DFT results

According to GGA-PBEsol, tetragonal lead(II) titanate (P4mm) (+2% equibiaxial strain in (110)) has a computed smallest direct gap of 2.453 eV.
According to DD-RSH-CAM, beryllium monoxide (P63/m) has a computed smallest direct gap of 10.78 eV. When BeO (P63mc) is measured, the band gap is 10.5 eV (300 K, average over anisotropy).